First-principles data

Formula; Space group; System; Method; Remark; Surface energy [J/m²]
CaPb3Te4; Pm-3m; (210) surface; r²SCAN+rVV10; -; 0.48
marcasite-type FeSe2; -; (010) face, ISPIN = 1; r2SCAN meta-GGA; -; 1.13
GdMnFeO5; Pbam; (121) face; r2SCAN meta-GGA; -; 1.47
Li2Zn2Mo2O9; P-3c1; (10-12) surface; r2SCAN meta-GGA; -; 0.60
Cu2ZnTiS4; I-4; (101) surface; r2SCAN meta-GGA; -; 0.49
CdAsP; I212121; (010) face; r²SCAN+rVV10; may be polar; 0.79
Y4ZrRuRhN; C2; (31-1) surface; DFT (PBEsol); -; 1.44
LiGa6Si; Imma; (031) face; r²SCAN+rVV10; -; 0.96
Bi2Ti2O7; P41; (100) surface; r2SCAN meta-GGA; -; 0.67
Zr4S5; C2/m; (31-2) surface; r2SCAN meta-GGA; -; 0.59
Mn2TiGe; Fm-3m; (110) surface; r2SCAN meta-GGA; -; 1.49
SrSi4O9; P-6c2; (10-12) face; r2SCAN meta-GGA; -; 1.29
GeBr2; R-3m; (01-15) face; r²SCAN+D4; perhaps lowered by a distortion; 0.11
pyrochlore WO3; -; (210) face; r²SCAN+U; -; 0.82
Pd4Pt16As5Se11; P1; (101) face; r2SCAN meta-GGA; -; 0.94
KAu; Fm-3m; (210) surface; r²SCAN+rVV10; -; 0.29
Cu2MgTe2; R-3m; (01-15) face; r²SCAN+rVV10; -; 0.51
CaAgI3; C2/m; (001) face; r2SCAN meta-GGA; -; 0.03
TlAu3S2; Ima2; (010) face; r2SCAN meta-GGA; -; 0.51
Bi(CO3)F; Amm2; (013) face; r²SCAN+rVV10; may be polar; 0.65
Cs6CdGeSb4; P21/m; (10-1) face; r2SCAN meta-GGA; -; 0.13
AsSF; P212121; (012) face; r²SCAN+rVV10; -; 0.27
Sc2Pt2GeTe; I-42d; (001) face; r2SCAN meta-GGA; -; 1.35
Ca4Nd2Pb2CO; P4/mmm; (111) surface; r2SCAN meta-GGA; -; 1.02